Simulation summary

Formula	System	Method	Remark	Result
OH-terminated amorphous HfO2 (6.7 OH nm⁻²)	surface O atom (bonded to 2 H and Hf; donating 2 H bonds to O; 1.5 Å below the adsorbate-free surface's top heavy atom) beside adsorbed atomic S, coverage 0.84 × 10¹⁴ cm⁻²	HSE06 ΔSCF on r2SCAN+rVV10 geometries	its lab check passed, but had no case like this; one small patch, and a learned potential made the glass; a bond of the surface opens	O 1s core ionization energy (relative to the vacuum level of the surface with no adsorbate, calibrated using one experimental peak) 538.07 eV; XPS chemical shift of O 1s from the substrate component 3.72 eV
OH-terminated amorphous SiO2 (4.1 OH nm⁻²)	surface O atom (bonded to Si, and to Ru of the adsorbate; 0.5 Å below the adsorbate-free surface's top heavy atom; one of 2 alike) beside the adsorbed product of the step O-H* + O-Ru(C5H5)* → (O)2Ru* + CpH (earlier: RuCp2 binds at O-H and loses Cp as CpH), coverage 0.69 × 10¹⁴ cm⁻²	r2SCAN ΔSCF on r2SCAN+rVV10 geometries	its lab check passed, but had no case like this; one small patch, and a learned potential made the glass; the surface is metastable, as it has a lower form; the product may have lower forms	O 1s core ionization energy (relative to the vacuum level of the surface with no adsorbate, calibrated using one experimental peak) 536.98 eV; XPS chemical shift of O 1s from the substrate component -1.22 eV; initial-state contribution to the O 1s core-level shift relative to the substrate peak -0.51 eV; relaxation contribution to the O 1s chemical shift with respect to the substrate peak -0.71 eV